{"formula": "TlMgCsCl6(11-20)", "sg": "P312", "case": "6.6 Å film", "xc": "HISS+SOC", "electron affinity [eV]": 4.68}